DFT results

Q: What does r2SCAN-D4//ωB97X-D3(BJ) give for the gas-phase DEA channel SiF3(NCO) + e⁻ → SiF3⁻ + NCO (remark: not checked against measurements)?
A: The thermochemical threshold energy at 0 K is 3.12 eV.

Task: estimate the r2SCAN+rVV10 on r2SCAN geometries result for an added Rh atom in a-SiCN:H (H content 39 at.%) (charge +3, Fermi level at mid-gap, mean over cells' lowest sites) (remark: not checked against measurements; the glass is a bond-switching model).
Answer: solution energy (against bulk Rh) 7.08 eV and solution energy (against a free Rh atom) 1.29 eV

Task: estimate the rev-vdW-DF2 result for substitutional P on the Ti site 4.2 Å below the Si-terminated C49-TiSi2(021) surface (axes a < c < b, P relaxes off the site) (remark: this method missed its lab check on pure metals; the real surface would probably be partly covered by its own adatoms; reference state: metastable, as a structure with a displaced host atom lies over 1 eV lower).
Answer: segregation energy (from the like site 4.5 Å deep, negative if this site is favored) -0.37 eV

Task: estimate the r2SCAN+rVV10 with PBEsol's Born charges and ε∞ result for the perovskite phase of SrTiO3 ((111) film clamped to the lattice of SrNbO3, space group Cc, pseudocubic axes a ≤ b ≤ c, single domain at 0 K and fixed strain) (remark: this method missed its lab check; the cell is polar, so this may be a frozen ferroelectric's response; r2SCAN+rVV10 missed a lab check of how strain shifts anatase's soft mode; omits the quantum motion that keeps real SrTiO3 non-polar).
Answer: polarization induced by 1 MV/cm (normal to the film, in the softer sense) 5.57 μC/cm² and energy density stored at 1 MV/cm (normal to the film, in the softer sense) 2.86 J/cm³

Task: estimate the optB88-vdW//r2SCAN+rVV10 result for the reaction BuSH → SBu* + H* (by S-H scission; BuSH = butanethiol) on clean (0001) surface of ruthenium (1.01 nm² cell) (remark: not checked against measurements).
Answer: reaction energy (from the separated reactants to the adsorbed products) -3.02 eV

Q: What does r2SCAN give for tetragonal (P42/nmc) Hf0.5Zr0.5O2 with Gd on 6.25% of the cation sites and compensating vacancies on 1.56% of the O sites (clamped to the polar phase's (001) plane at -1% biaxial strain, in its own lowest orientation, one quasi-random Hf15Zr15Gd2O63 cell) (remark: the same calculation in r2SCAN+rVV10 missed its lab check; the tetragonal cell is distorted, and is tetragonal only on average)?
A: The mean static permittivity (at fixed strain) is 30.9, the static permittivity normal to the film (at fixed strain, with its fourfold axis along the film's normal) is 21.8, the lowest principal static permittivity (at fixed strain) is 21.6, the middle principal static permittivity (at fixed strain) is 33.5 and the highest principal static permittivity (at fixed strain) is 37.5.

Q: What does LC-ωPBE-D3(BJ)/SMD//B3LYP-D4 with no outer waters give for the aqueous process yielding the trigonal-bipyramidal anion [SnCl5]⁻ from the octahedral anion [SnCl5(H2O)]⁻ (singlet reactant and product) (balanced by liquid water) (remark: not checked against measurements)?
A: The standard Gibbs energy change at 25 °C is 16.2 kJ/mol.

Q: What does ωB97M-V//ωB97X-D3(BJ) give for gaseous BBrI2 (name: bromodiiodoborane)?
A: The change in the cation's energy on relaxing from the neutral's geometry (the cation is rearranged) is -0.30 eV and the change in the anion's energy on relaxing from the neutral's geometry is -0.34 eV.

Q: What does HSE06 on r2SCAN geometries give for an O atom (bonded to 3 In and 1 Ga at 1.87 to 2.47 Å) in amorphous InGaZnO4 (defect-free, quenched sample 5) (remark: such values missed their lab check; a learned potential made the glass)?
A: The quadrupole coupling C_Q of ¹⁷O is 3.04 MHz.

Q: What does scalar-relativistic CCSD(T) give for the Ni–Ge pair (neutral atoms, isolated) (lowest electronic state found, relative to the separate atoms) (remark: not checked against measurements)?
A: The interaction energy (1.3 Å apart) is 19.59 eV, the interaction energy (1.4 Å apart) is 10.75 eV, the interaction energy (1.5 Å apart) is 5.206 eV, the interaction energy (1.6 Å apart) is 1.730 eV and the interaction energy (1.8 Å apart) is -1.666 eV.

Q: What does DD-PBE0 on r2SCAN geometries give for an extra Mn atom in amorphous SiO2 (Fermi level at mid-gap) (remark: not checked against measurements; a learned potential made the glass)?
A: The most stable charge state is 2 e.

Q: What does LDA give for Pca2₁ ZrO2 with 9.38% Zn on cation sites, compensated by vacancies on 4.69% of O sites (stress-free, one quasi-random Zr29Zn3O61 cell) (remark: not checked against measurements)?
A: The mean optical permittivity is 5.34.

Q: What does harmonic transition-state theory on r2SCAN+rVV10//rev-vdW-DF2 give for the reaction Ir(acac)(CO)2* → Ir(CH3C(O)CC(CH3)O)(CO)2* + H* on Ir(111) precovered with 7.4 O per nm² (1.61 nm² cell, acac: acetylacetonate) (remark: the same calculation in rev-vdW-DF2 missed its lab check on clean surfaces' barriers; may be too fast, as any rise to the separated fragments isn't counted)?
A: The log10 of the forward rate constant in s⁻¹ (200 °C) is 2.3, the log10 of the forward rate constant in s⁻¹ (300 °C) is 4.1, the log10 of the forward rate constant in s⁻¹ (400 °C) is 5.3 and the log10 of the reaction probability per collision from the gas (300 °C, if the layer doesn't block it) is 0.0.

Task: estimate the transition-state theory on optB88-vdW//r2SCAN+rVV10 result for the reaction RuO4 → RuO3* + O* at a full inhibitor layer of butanal (bound by butanal → C4H7O* + ½ H2; 5.6 per nm²) on bare TiN(100) slab (1.78 nm² cell, gas at 10 Pa) (remark: not checked against measurements; a higher saddle may lie on the way; each molecule is taken to wait as the bound ion; from a constrained structure, not a true saddle; its electronic state is in doubt; other bonds change too; the inhibitors move aside, over an unknown barrier; the top may be a constrained point on the way into the layer; with estimated vibrations).
Answer: log10 of the reverse rate constant in s⁻¹ (250 °C) -46.8

Task: estimate the HSE06 result for wurtzite GaN:Mg (6.25% of cation sites) with compensating N vacancies (2.08% of N sites) (stress-free, one quasi-random Ga45Mg3N47 cell, single domain) (remark: not checked against measurements).
Answer: elastic constant C11 332 GPa, elastic constant C12 125 GPa, elastic constant C13 94 GPa, elastic constant C33 364 GPa and elastic constant C44 91 GPa

Task: estimate the r2SCAN result for an In atom (bonded to 5 O; 2.89 Å from the defect) at an O vacancy holding one H (charge +1; as H on metal; the missing O was bonded to 1 In, 1 Ga and 2 Zn; nearest metals Zn at 2.0 Å, Zn at 2.0 Å, Ga at 2.2 Å, In at 2.9 Å and Zn at 3.1 Å) in non-crystalline In–Ga–Zn oxide with [In]:[Ga]:[Zn] = 2:1:2 (remark: such values missed their lab check, which had only other elements; a learned potential made the glass; includes a lasting rearrangement of the glass).
Answer: quadrupole coupling C_Q of ¹¹⁵In 225 MHz and field-gradient asymmetry η 0.65

Task: estimate the rev-vdW-DF2 result for the reaction Zn(iPr-amd)(C2H5)* → Zn(C2H5)* + iPr-amd* on Co(0001) (iPr-amd: N,N'-diisopropylacetamidinate).
Answer: Zn-N distance in the transition state (breaking bond) 2.55 Å, magnitude of the transition state's imaginary frequency (rigid slab) 31 cm-1, net Bader charge on the adsorbate in the transition state -0.47 e and zero-point correction to the forward barrier -0.03 eV

Q: What does r2SCAN+rVV10 give for the Ir_6 cluster on α-cristobalite SiO2(101) with 4.9 Si-CH3 groups per nm² (remark: this method missed its lab check; reactions weren't searched for, so a lower one may exist)?
A: The energy of a form that breaks surface bonds, relative to the lowest intact form is -1.31 eV.

Q: What does r2SCAN on r2SCAN+rVV10 geometries give for a P atom (bonded to 3 H, and to Mo of the surface) of intact adsorbed PH3 on pristine molybdenum (110) substrate (coverage 0.89 per nm²) (remark: at best metastable, as a reacted form is lower)?
A: The Bader charge of P (ground state) is 1.06 e, the Bader charge of P (with the core hole, counting its charge) is 0.02 e and the adsorbate's gain of Bader electrons with the core hole (which overstates the charge transfer) is 0.78.

Task: estimate the r2SCAN-D4//ωB97X-D3(BJ) result for the gas-phase insertion pathway from ZrF4 + SiH2 to Zr(SiH2F)F3 (remark: the same calculation in ωB97M-V missed its lab check on activation energies).
Answer: transition-state enthalpy at 298 K (relative to the separated reactants, singlet path, step 2 of 2) -122.9 kJ/mol

Task: estimate the r2SCAN ΔSCF on r2SCAN+rVV10 geometries result for a C atom (in a molecule with no bond to the surface; bonded to 3 H and Si; C-Si 1.86 Å; one of 2 alike) of intact adsorbed SiMe3Cl on amorphous Al2O3 surface at a coverage of 7.2 OH per nm² (coverage 0.90 per nm²) (remark: its lab check passed, but had no case like this; one small patch, and a learned potential made the glass; the surface is metastable, as it has a lower form; at best metastable, as a reacted form is lower).
Answer: core-level C 1s binding energy (from the vacuum level of the adsorbate-free surface, calibrated to one measured line) 289.25 eV

Task: estimate the HSE06 on r2SCAN geometries result for an O atom (bonded to 2 In and 1 Ga; 3.07 Å from the defect) at an O vacancy (charge +2; the missing O was bonded to 3 In and 1 Ga; nearest metals In at 2.0 Å, In at 2.4 Å, In at 2.7 Å, Ga at 2.9 Å and In at 3.2 Å) in non-crystalline In–Ga–Zn oxide with [In]:[Ga]:[Zn] = 4:2:3 (remark: such values missed their lab check; a learned potential made the glass).
Answer: quadrupole coupling C_Q of ¹⁷O 4.72 MHz

Q: What does ωB97M-V//ωB97X-D3(BJ) give for the gas-phase dissociative ionization e⁻ + ZnEt(OSiH3) → ZnEt⁺ + SiH3O + 2 e⁻ (remark: not checked against measurements)?
A: The thermochemical threshold energy at 0 K is 11.58 eV.

Task: estimate the r2SCAN+rVV10 result for the etch reaction Cu(s) + 2 HCl(g) + 2 NH3(g) → CuCl2(NH3)2(g) + H2(g) of solid copper (space group Fm-3m).
Answer: overall reaction energy per atom removed -0.89 eV